HSE06 on r2SCAN geometries predicts that an O atom (bonded to 2 Ga and 1 Zn; 3.83 Å from the defect) at an O vacancy with one H 3.6 Å away (charge -1; as H on metal; the missing O was bonded to 1 Ga and 3 Zn; the metals nearest to the vacant site are Zn at 1.2 Å, Ga at 1.6 Å, Zn at 2.4 Å, Ga at 3.0 Å and Ga at 3.5 Å) in amorphous In-Ga-Zn oxide (In:Ga:Zn = 1:3:2) (remark: such values missed their lab check; a learned potential made the glass; metals trap two of the electrons, and in HSE06 such forms are almost never as stable as charge +1) has a C_Q(¹⁷O) of 5.43 MHz.